Task: estimate the PBEsol on rescaled r2SCAN geometries result for the Mo_Ru-O_i pair in Ru (elemental ruthenium) (P63/mmc, hexagonal) (96-site cell, d_pair = 3.12 Å, 2 host neighbors in common, CN(O–Ru) = 4) (remark: not checked against measurements).
Answer: binding energy (positive if they attract) -0.023 eV

Q: What does RPBE on rescaled r2SCAN geometries give for the Ti_Al–F_Al pair (with F off-center) in Al (aluminium) (Fm-3m, cubic) (108-site supercell, pair separation 4.19 Å, lattice-site separation 2.82 Å, no common host neighbors, F coordinated by 3 Al) (remark: the same calculation in r2SCAN missed its lab check on indium's pairs in Cu and Ag; may include binding to the vacancy beside F; the interaction reaches far, so further shells and periodic images may matter)?
A: The binding energy (positive if they attract) is -0.186 eV.